DFT results

Calculations on a (110)-oriented surface of A15 tungsten (8.0 Å thick) with HSE03 yield an average DOS within approximately ±0.2 eV of the Fermi level of 0.876 states/eV per atom.